{"compound": "Ta2Pt3S8", "space_group": "Pbam", "method": "r²SCAN+rVV10", "formation enthalpy [eV/atom]": -0.9}